Relaxed structures from a DFT study of an ordered monolayer of the carboxylic acid C7H6O2 (R-COOH → RCOO* + ½ H2, R = phenyl) on bare ZrN(100)

They can include metastable forms, forms that only their symmetry keeps from distorting, and reference structures, such as a clean host or a free molecule. Many lattices were held, and may come from another functional. Learned potentials proposed many of the starting structures, and made any amorphous part.

A slab (14 C, 10 H, 16 N, 4 O and 16 Zr atoms), relaxed in rev-vdW-DF2 with the first 16 atoms held:
60
Lattice="-1.7953 8.9766 0 -4.4883 -0.8977 0 0 0 30" pbc="T T F"
Zr -2.244 -0.449 1
N 0 0 1
N -2.693 1.795 1
Zr -0.449 2.244 1
Zr -3.142 4.04 1
N -0.898 4.488 1
N -3.591 6.284 1
Zr -1.347 6.732 1
N -2.244 -0.449 3.289
Zr 0 0 3.289
Zr -2.693 1.795 3.289
N -0.449 2.244 3.289
N -3.142 4.04 3.289
Zr -0.898 4.488 3.289
Zr -3.591 6.284 3.289
N -1.347 6.733 3.289
Zr -0.455 2.244 5.561
Zr -3.148 4.036 5.561
Zr -5.829 5.838 5.561
Zr -4.033 8.527 5.561
N -4.483 -0.896 5.651
N -2.698 1.792 5.651
N -0.904 4.488 5.651
N -3.585 6.282 5.651
N -0.485 2.258 7.817
N -3.171 4.011 7.816
N -5.806 5.861 7.817
N -4.004 8.513 7.817
Zr -2.705 1.792 7.911
Zr -0.909 4.485 7.911
Zr -3.579 6.286 7.91
Zr -6.271 8.08 7.91
O -4.2 -0.509 10.046
O -2.986 1.4 10.046
O -1.317 4.736 10.047
O -3.173 6.03 10.043
C -3.595 0.447 10.65
C -2.245 5.384 10.649
C -3.6 0.451 12.135
C -2.247 5.388 12.134
H -2.444 2.267 12.277
H -4.964 3.268 12.284
H -4.019 6.611 12.272
H -2.064 8.51 12.282
C -4.25 -0.574 12.84
C -2.954 1.48 12.837
C -1.252 4.696 12.84
C -3.244 6.085 12.833
C -4.253 -0.567 14.233
C -2.961 1.483 14.23
C -1.256 4.702 14.233
C -3.243 6.089 14.226
H -2.447 2.283 14.768
H -4.959 3.272 14.775
H -4.028 6.627 14.762
H -2.076 8.511 14.773
C -3.609 0.46 14.929
C -2.249 5.399 14.927
H -3.613 0.464 16.023
H -2.25 5.404 16.021

A slab (14 C, 10 H, 16 N, 4 O and 16 Zr atoms), relaxed in rev-vdW-DF2 with the first 16 atoms held:
60
Lattice="5.386 -3.5906 0 3.5906 5.386 0 0 0 30" pbc="T T F"
N 2.693 -1.795 1
Zr 4.937 -1.347 1
N 0 0 1
Zr 2.244 0.449 1
N 4.488 0.898 1
Zr 6.732 1.346 1
N 1.795 2.693 1
Zr 4.04 3.142 1
Zr 2.693 -1.795 3.289
N 4.937 -1.347 3.289
Zr 0 0 3.289
N 2.244 0.449 3.289
Zr 4.488 0.898 3.289
N 6.732 1.346 3.289
Zr 1.795 2.693 3.289
N 4.04 3.142 3.289
N 2.694 -1.793 5.638
Zr 4.939 -1.348 5.573
Zr 2.242 0.45 5.574
N 4.487 0.896 5.638
Zr 6.731 1.348 5.574
N 1.796 2.695 5.637
Zr 4.041 3.141 5.573
N 3.589 5.384 5.638
N 4.965 -1.364 7.823
N 2.216 0.465 7.824
N 6.706 1.365 7.825
N 4.067 3.123 7.823
Zr 2.695 -1.795 7.913
Zr 7.179 -0.895 7.912
Zr 4.486 0.897 7.912
Zr 3.591 5.382 7.914
O 2.977 -1.399 10.048
O 7.432 -0.483 10.044
O 4.2 0.506 10.045
O 3.334 4.969 10.048
C 3.585 -0.444 10.648
C 8.072 0.449 10.648
C 3.578 -0.436 12.134
C 8.061 0.451 12.133
H 6.531 -1.06 12.264
H 0.614 0.166 12.284
H 4.384 1.559 12.267
H 6.364 2.957 12.282
C 3.121 -1.558 12.841
C 7.192 -0.402 12.83
C 4.031 0.694 12.833
C 3.534 4.895 12.841
C 3.126 -1.551 14.233
C 7.178 -0.392 14.223
C 4.017 0.702 14.225
C 3.528 4.888 14.234
H 6.489 -1.046 14.761
H 0.619 0.157 14.781
H 4.356 1.588 14.764
H 6.375 2.953 14.779
C 3.57 -0.422 14.927
C 8.041 0.453 14.926
H 3.567 -0.417 16.02
H 8.033 0.454 16.02

A slab (16 N and 16 Zr atoms), relaxed in rev-vdW-DF2 with the first 16 atoms held:
32
Lattice="5.386 -3.5906 0 3.5906 5.386 0 0 0 30" pbc="T T F"
N 2.693 -1.795 1
Zr 4.937 -1.347 1
N 0 0 1
Zr 2.244 0.449 1
N 4.488 0.898 1
Zr 6.732 1.346 1
N 1.795 2.693 1
Zr 4.039 3.142 1
Zr 2.693 -1.795 3.289
N 4.937 -1.346 3.289
Zr 0 0 3.289
N 2.244 0.449 3.289
Zr 4.488 0.898 3.289
N 6.732 1.347 3.289
Zr 1.795 2.693 3.289
N 4.039 3.142 3.289
Zr 4.937 -1.347 5.584
N 0 0 5.607
Zr 2.243 0.449 5.584
N 4.488 0.898 5.608
Zr 6.732 1.346 5.584
N 1.795 2.692 5.607
Zr 4.038 3.142 5.583
N 6.282 3.59 5.609
Zr 2.693 -1.796 7.785
Zr 7.179 -0.897 7.784
Zr 0 0 7.784
Zr 4.488 0.896 7.785
N 4.936 -1.346 7.929
N 2.244 0.448 7.927
N 6.732 1.346 7.929
N 4.039 3.142 7.926

A slab (14 C, 10 H, 16 N, 4 O and 16 Zr atoms), relaxed in rev-vdW-DF2 with the first 16 atoms held:
60
Lattice="6.2836 3.5906 0 -5.386 3.5906 0 0 0 30" pbc="T T F"
N 0 0 1
N -2.693 1.795 1
Zr -0.449 2.244 1
N 1.795 2.693 1
Zr 4.04 3.142 1
Zr -3.142 4.039 1
N -0.898 4.488 1
Zr 1.347 4.937 1
Zr 0 0 3.289
Zr -2.693 1.795 3.289
N -0.449 2.244 3.289
Zr 1.795 2.693 3.289
N 4.04 3.142 3.289
N -3.142 4.039 3.289
Zr -0.898 4.488 3.289
N 1.346 4.937 3.289
N -2.689 1.796 5.634
Zr -0.442 2.244 5.568
Zr 4.039 3.142 5.559
Zr -3.148 4.04 5.568
N -0.902 4.488 5.634
Zr 1.347 4.937 5.577
N 1.8 2.692 5.666
N 6.279 3.591 5.667
N -0.415 2.268 7.816
N 4.04 3.142 7.757
N -3.175 4.016 7.816
Zr 1.814 2.682 7.946
Zr 6.265 3.602 7.947
Zr -0.877 4.478 7.883
N 1.347 4.937 7.898
Zr 3.57 5.396 7.883
O -2.348 1.577 9.971
O -1.242 4.704 9.971
O -0.464 0.339 10.118
O 2.262 2.357 10.119
C -1.428 0.996 10.652
C -2.157 5.293 10.652
H -0.116 4.196 11.973
H 2.819 5.688 11.974
C -1.552 1.114 12.125
C -2.024 5.188 12.126
H 1.503 2.593 12.558
H -5.071 3.722 12.556
C -0.875 4.577 12.66
C 3.584 5.317 12.661
C -0.566 0.615 12.985
C 2.384 2.111 12.986
C -0.711 4.483 14.037
C 3.429 5.427 14.037
C -0.72 0.742 14.364
C 2.548 1.999 14.366
H 0.188 4.016 14.447
H 2.531 5.895 14.448
C -1.861 1.349 14.892
C -1.696 4.984 14.893
H 0.051 0.356 15.035
H 1.783 2.398 15.038
H -1.98 1.437 15.975
H -1.569 4.91 15.976

A slab (16 N and 16 Zr atoms), relaxed in rev-vdW-DF2 with the first 16 atoms held:
32
Lattice="6.2836 3.5906 0 -5.386 3.5906 0 0 0 30" pbc="T T F"
N 0 0 1
N -2.693 1.795 1
Zr -0.449 2.244 1
N 1.795 2.693 1
Zr 4.039 3.142 1
Zr -3.142 4.039 1
N -0.898 4.488 1
Zr 1.346 4.937 1
Zr 0 0 3.289
Zr -2.693 1.795 3.289
N -0.449 2.244 3.289
Zr 1.795 2.693 3.289
N 4.039 3.142 3.289
N -3.142 4.04 3.289
Zr -0.898 4.488 3.289
N 1.346 4.937 3.289
N 0 0 5.61
N -2.693 1.795 5.61
Zr -0.449 2.244 5.58
N 1.795 2.693 5.61
Zr 4.039 3.142 5.58
Zr -3.142 4.04 5.58
N -0.898 4.488 5.61
Zr 1.346 4.937 5.58
Zr 0 -0.001 7.784
Zr -2.692 1.795 7.784
Zr 1.795 2.693 7.784
Zr -0.899 4.488 7.784
N -0.449 2.244 7.922
N 4.04 3.142 7.922
N -3.141 4.039 7.922
N 1.346 4.937 7.921

A slab (14 C, 10 H, 20 N, 4 O and 20 Zr atoms), relaxed in rev-vdW-DF2 with the first 20 atoms held:
68
Lattice="-3.5906 6.2836 0 -6.2836 -3.5906 0 0 0 30" pbc="T T F"
Zr -6.732 -1.347 1
N -4.488 -0.898 1
Zr -2.244 -0.449 1
N 0 0 1
N -7.181 0.898 1
Zr -4.937 1.346 1
N -2.693 1.795 1
Zr -7.63 3.142 1
N -5.386 3.591 1
Zr -3.142 4.04 1
N -6.732 -1.347 3.289
Zr -4.488 -0.898 3.289
N -2.244 -0.449 3.289
Zr 0 0 3.289
Zr -7.181 0.898 3.289
N -4.937 1.346 3.289
Zr -2.693 1.795 3.289
N -7.63 3.142 3.289
Zr -5.386 3.591 3.289
N -3.142 4.04 3.289
Zr -6.736 -1.365 5.573
N -4.49 -0.896 5.642
Zr -2.244 -0.449 5.589
N -7.181 0.898 5.623
Zr -4.919 1.342 5.573
N -2.691 1.797 5.642
Zr -7.626 3.16 5.573
N -5.388 3.589 5.642
Zr -3.16 4.043 5.573
N -3.589 6.281 5.641
N -6.762 -1.332 7.837
Zr -7.181 0.897 7.762
N -4.952 1.317 7.837
N -7.601 3.126 7.837
N -3.127 4.068 7.837
Zr -6.278 -3.581 7.913
Zr -4.493 -0.908 7.913
N -2.244 -0.449 7.908
Zr -2.703 1.8 7.913
Zr -5.376 3.585 7.913
O -5.974 -3.214 10.061
O -4.796 -1.279 10.061
O -3.072 2.106 10.061
O -5.008 3.28 10.061
C -5.385 -2.246 10.661
C -4.039 2.694 10.661
C -5.388 -2.245 12.149
C -4.038 2.697 12.148
H -4.496 -0.285 12.293
H -2.079 1.802 12.293
H -5.997 3.593 12.292
H -3.588 5.669 12.292
C -5.89 -3.352 12.851
C -4.889 -1.137 12.852
C -2.93 2.197 12.851
C -5.144 3.201 12.851
C -5.883 -3.353 14.245
C -4.901 -1.135 14.246
C -2.927 2.211 14.245
C -5.144 3.196 14.245
H -4.523 -0.263 14.785
H -2.056 1.833 14.785
H -6.014 3.578 14.784
H -3.57 5.651 14.784
C -5.393 -2.244 14.942
C -4.034 2.706 14.942
H -5.395 -2.244 16.036
H -4.032 2.711 16.035

A slab (14 C, 10 H, 20 N, 4 O and 20 Zr atoms), relaxed in rev-vdW-DF2 with the first 20 atoms held:
68
Lattice="0 11.6696 0 -4.4883 -0.8977 0 0 0 30" pbc="T T F"
Zr -2.244 -0.449 1
N 0 0 1
N -2.693 1.795 1
Zr -0.449 2.244 1
Zr -3.142 4.04 1
N -0.898 4.488 1
N -3.591 6.284 1
Zr -1.346 6.732 1
Zr -4.04 8.528 1
N -1.795 8.977 1
N -2.244 -0.449 3.289
Zr 0 0 3.289
Zr -2.693 1.795 3.289
N -0.449 2.244 3.289
N -3.142 4.04 3.289
Zr -0.898 4.488 3.289
Zr -3.591 6.284 3.289
N -1.346 6.732 3.289
N -4.04 8.528 3.289
Zr -1.795 8.977 3.289
Zr -2.251 -0.436 5.565
N -0.004 0.002 5.642
N -2.688 1.8 5.645
Zr -0.443 2.249 5.575
Zr -3.133 4.038 5.575
N -0.889 4.485 5.645
N -3.596 6.28 5.642
Zr -1.348 6.716 5.565
Zr -4.045 8.526 5.583
N -1.8 8.975 5.615
N -0.417 2.267 7.828
N -3.103 4.03 7.828
N -1.379 6.742 7.826
Zr -1.809 8.974 7.774
N -2.269 11.199 7.826
Zr -2.675 1.794 7.911
Zr -0.882 4.495 7.91
Zr -3.599 6.283 7.908
N -4.053 8.524 7.9
Zr -0.007 11.666 7.906
O -0.601 4.882 10.048
O -0.432 0.214 10.054
O -2.267 1.54 10.052
O -3.912 5.917 10.057
C -1.371 0.85 10.654
C -0.04 5.861 10.654
C -1.431 0.771 12.138
C -0.125 5.899 12.138
H -3.095 2.137 12.284
H -1.133 3.996 12.262
H -3.628 6.912 12.297
H -4.275 10.156 12.275
C -0.535 -0.052 12.837
C -2.393 1.512 12.842
C -0.729 4.837 12.83
C -4.103 6.098 12.849
C -2.45 1.435 14.232
C -0.816 4.871 14.219
C -4.201 6.132 14.238
C -0.603 11.535 14.225
H -3.206 2.01 14.773
H -1.294 4.044 14.75
H -3.799 6.985 14.79
H -4.388 10 14.767
C -1.557 0.611 14.925
C -0.31 5.968 14.925
H -1.607 0.548 16.015
H -0.383 5.996 16.015

A slab (14 C, 10 H, 20 N, 4 O and 20 Zr atoms), relaxed in rev-vdW-DF2 with the first 20 atoms held:
68
Lattice="-3.5906 6.2836 0 -6.2836 -3.5906 0 0 0 30" pbc="T T F"
Zr -6.732 -1.347 1
N -4.488 -0.898 1
Zr -2.244 -0.449 1
N 0 0 1
N -7.181 0.898 1
Zr -4.937 1.346 1
N -2.693 1.795 1
Zr -7.63 3.142 1
N -5.386 3.591 1
Zr -3.142 4.04 1
N -6.732 -1.347 3.289
Zr -4.488 -0.898 3.289
N -2.244 -0.449 3.289
Zr 0 0 3.289
Zr -7.181 0.898 3.289
N -4.937 1.346 3.289
Zr -2.693 1.795 3.289
N -7.63 3.142 3.289
Zr -5.386 3.591 3.289
N -3.142 4.04 3.289
Zr -6.731 -1.363 5.588
N -4.488 -0.894 5.64
Zr -2.245 -0.45 5.57
N -7.181 0.897 5.619
Zr -4.926 1.347 5.573
N -2.69 1.793 5.648
Zr -7.633 3.157 5.588
N -5.388 3.591 5.644
Zr -3.153 4.038 5.572
N -3.591 6.279 5.641
N -2.246 -0.448 7.778
Zr -7.182 0.897 7.772
N -4.961 1.374 7.83
N -3.118 4.011 7.831
N -6.735 -1.349 7.909
Zr -4.494 -0.895 7.911
Zr -2.692 1.789 7.92
Zr -9.867 2.686 7.912
N -7.629 3.141 7.913
Zr -5.387 3.593 7.914
O -4.33 -0.42 10.047
O -3.817 5.843 10.046
O -2.993 1.407 10.066
O -5.162 4.022 10.054
C -3.765 0.563 10.646
C -4.518 4.955 10.649
H -5.672 -0.673 12.09
C -4.034 0.731 12.098
C -4.601 5.034 12.13
H -6.27 3.676 12.245
H -9.245 2.834 12.286
H -2.449 2.163 12.378
C -5.076 0.009 12.702
C -5.59 4.314 12.815
C -3.717 5.862 12.839
C -3.252 1.605 12.866
C -5.337 0.171 14.061
C -3.503 1.746 14.228
C -5.704 4.435 14.198
C -3.818 5.958 14.225
H -6.156 -0.384 14.526
H -6.486 3.887 14.728
H -5.819 -3.275 14.778
C -4.546 1.034 14.826
H -2.893 2.428 14.825
C -4.817 5.252 14.904
H -4.748 1.157 15.893
H -4.908 5.344 15.989

A slab (7 C, 5 H, 12 N, 2 O and 12 Zr atoms), relaxed in rev-vdW-DF2 with the first 12 atoms held:
38
Lattice="-3.5906 6.2836 0 -4.4883 -0.8977 0 0 0 30" pbc="T T F"
Zr -2.244 -0.449 1
N 0 0 1
Zr -4.937 1.347 1
N -2.693 1.795 1
N -5.386 3.591 1
Zr -3.142 4.04 1
N -2.244 -0.449 3.289
Zr 0 0 3.289
N -4.937 1.347 3.289
Zr -2.693 1.795 3.289
Zr -5.386 3.591 3.289
N -3.142 4.04 3.289
Zr -2.244 -0.447 5.581
N 0 0 5.617
Zr -4.936 1.362 5.563
N -2.689 1.795 5.645
N -5.39 3.592 5.642
Zr -3.143 4.024 5.563
Zr -4.488 -0.896 7.778
N -4.906 1.338 7.829
N -3.176 4.051 7.824
N -2.244 -0.446 7.905
Zr -2.685 1.795 7.915
Zr -5.391 3.591 7.909
O -2.425 2.211 10.06
O -5.74 3.249 10.053
C -1.919 3.23 10.653
C -2.133 3.369 12.117
H -5.685 4.41 12.214
H -3.117 1.459 12.3
C -2.782 2.351 12.834
C -6.199 3.633 12.782
C -6.432 3.777 14.147
C -3.001 2.494 14.202
H -6.102 4.682 14.661
H -3.516 1.705 14.755
C -2.587 3.657 14.859
H -2.77 3.772 15.93

A slab (7 C, 5 H, 12 N, 2 O and 12 Zr atoms), relaxed in rev-vdW-DF2 with the first 12 atoms held:
38
Lattice="-3.5906 6.2836 0 -4.4883 -0.8977 0 0 0 30" pbc="T T F"
Zr -2.244 -0.449 1
N 0 0 1
Zr -4.937 1.347 1
N -2.693 1.795 1
N -5.386 3.591 1
Zr -3.142 4.04 1
N -2.244 -0.449 3.289
Zr 0 0 3.289
N -4.937 1.347 3.289
Zr -2.693 1.795 3.289
Zr -5.386 3.591 3.289
N -3.142 4.04 3.289
N -4.488 -0.897 5.618
Zr -2.244 -0.446 5.581
Zr -4.937 1.362 5.562
N -2.69 1.796 5.647
N -5.391 3.592 5.642
Zr -3.142 4.025 5.564
Zr 0 0.001 7.778
N -4.906 1.339 7.825
N -3.178 4.051 7.822
N -2.243 -0.445 7.907
Zr -2.685 1.793 7.92
Zr -5.391 3.592 7.91
O -5.807 3.291 10.05
O -2.469 2.24 10.053
C -2.086 3.331 10.614
C -2.609 3.637 11.968
H -6.34 4.759 11.961
H -3.489 1.686 12.224
C -6.922 4.019 12.517
C -3.342 2.67 12.675
C -2.998 5.228 13.753
C -3.89 2.98 13.917
H -7.358 5.332 14.172
H -4.475 2.232 14.457
C -3.725 4.261 14.455
H -4.175 4.509 15.419
